| Formula | Symmetry | Case | Method | Remark | Maximum zone-center phonon frequency (no LO-TO splitting) [cm^-1] |
|---|---|---|---|---|---|
| Co8N | Fm-3m | +1.5% shear deformation between [001] and [110] | DFT (r2SCAN) | without LO-TO splitting | 513 |
| KAlSeTe | I2_12_12_1 | - | DFT-PBEsol | without LO-TO splitting | 370 |